Q: What does B2GP-PLYP-D3(BJ)//ωB97X-D3(BJ) give for the gas-phase dissociative ionization e⁻ + Ta(O)H(OiPr)2 → TaH(OiPr)2 + O⁺ + 2 e⁻ (remark: not checked against measurements; a ground state's spin is unsure)?
A: The Eth (thermochemical, 0 K) is 22.26 eV.

Q: What does PBE0-D3(BJ) give for the gas-phase reaction Pd(dmap)2 → Pd(dmap) + dmap (dmap: 1-dimethylamino-2-propoxo) (remark: not checked against measurements)?
A: The BDE_298 is 379.1 kJ/mol and the reaction entropy at 298 K and 1 bar is 251 J/(mol K).

Q: What does RPBE//r2SCAN+rVV10 give for the reaction O-H* + O-WCl4* → (O)2WCl3* + HCl (later ligand exchange; following O-H* + WCl5 → O-WCl4* + HCl; the grafted W is bonded to one O and one OH of the surface) on amorphous SiO2 with 4.1 OH per nm² (1.45 nm² cell) (remark: not checked against measurements; one patch of a glass that a learned potential made)?
A: The energy change of reaction, final state = separated products is 0.49 eV, the best-site reaction energy, products separated is 0.32 eV, the reaction energy to the adsorbed products, before desorption is 0.48 eV and the ΔE_des of the gaseous product is 0.01 eV.

Q: What does HISS give for interstitial B (Bᵢ) in monoclinic HfO₂ (total magnetic moment 1 μB for q = +2 and 0 μB for q = +1, metastable configuration at q = +1) (remark: one charge is never the lowest (negative U); the host also self-traps holes; such values missed their lab check)?
A: The classical (Franck-Condon) emission energy for radiative hole capture at charge +1 is 2.68 eV and the vertical absorption energy for exciting a valence band electron to the defect at charge +2 is 5.90 eV.